DFT results

NbO4Sc [P-4m2], at 12 GPa | PW91 (remark: doubtful) | electron effective mass: 0.60 m_e
ordered W0.5Mo0.5Te2 [P-6m2] | DFT-LDA | electron effective mass: 0.41 m_e
Bi2O8TiW [C2], +2.4% uniaxial strain along [010] | DFT (PBE) | electron effective mass: 0.87 m_e
anatase-type O2Sn, +2.4% biaxial strain in the (001) plane | DFT (PBE) | electron effective mass: 0.23 m_e [lab value: unstrained O2Sn (P42/mnm): electron mass 0.3 m_e (density-of-states)]
Br3Cl3Cs3Lu [R3m], at 1 GPa | DFT (PBEsol) | electron effective mass: 0.39 m_e
ordered Ge0.9Si0.1 [Imm2] | r2SCAN meta-GGA (remark: doubtful) | electron effective mass: 0.13 m_e
ordered Na0.5Li1.5CO3 [C2/m], at 8 GPa | GLLB-SC | electron effective mass: 2.29 m_e
O6Pb2SnZr [P4/mmm] | rSCAN | electron effective mass: 0.30 m_e
AsO5V [P-1] | GLLB-SC (remark: doubtful) | electron effective mass: 7.01 m_e
Mg2O6SiTi [R3], -3% uniaxial strain along [1-100] | RPBE | electron effective mass: 2.15 m_e
ordered Cs0.5Rb0.5F [P4/mmm] | DFT (PBEsol) | electron effective mass: 0.44 m_e
GeIn2Na2S6 [Cc] | DFT-LDA | electron effective mass: 0.27 m_e
AgNa3O2 [R-3m] | PBE+U+D3(BJ) | electron effective mass: 0.74 m_e
N2SiZn [R3m] | PBE+D3(BJ) | electron effective mass: 0.26 m_e
Au2PbS3 [Cc], +1% uniaxial strain along [010] | PBE+D3 | electron effective mass: 0.34 m_e
Li2TaNbO6 [R-3], at 12 GPa | DFT (PBEsol) | electron effective mass: 0.63 m_e
cubic AlLaO3, +4.5% biaxial strain in the (111) plane, other dimensions held | DFT (PBE) | electron effective mass: 0.66 m_e
Y2CaSe4 [Fd-3m] | r2SCAN meta-GGA | electron effective mass: 0.49 m_e
Sc2InAlN4 [Cm] | DFT (PBE) | electron effective mass: 0.53 m_e
AlB3N4 [Imm2], at 1 GPa | PBE+D3(BJ) | electron effective mass: 0.60 m_e
CdHgMgSe3 [P3m1] | r2SCAN+SOC | electron effective mass: 0.08 m_e
ordered Ge0.25Si0.75O2 [P2/m], +1% biaxial strain in the (001) plane | DFT-LDA | electron effective mass: 0.43 m_e
O13P2Pb4Sn2 [Imm2] | DFT (PBE) | electron effective mass: 0.26 m_e
Ca2AlBiO6 [Fm-3m], at 6 GPa | DFT (PBE) | electron effective mass: 0.24 m_e